Calculated properties

* C_Ni defect 0.1 Å beneath the Ni/Si-terminated (010) surface of NiSi, C relaxes to an off-site position, axes chosen so that b < a < c: RPBE on rescaled rev-vdW-DF2 geometries (remark: the same calculation in rev-vdW-DF2 missed its lab check on pure metals; a host atom moved far off its site) C-for-Ni replacement energy (reservoirs: gaseous CH4 minus 2 H2, ferromagnetic bulk Ni) 2.96 eV, solute segregation energy (zero at the corresponding site 5.0 Å deep, negative where this site is more stable) -1.82 eV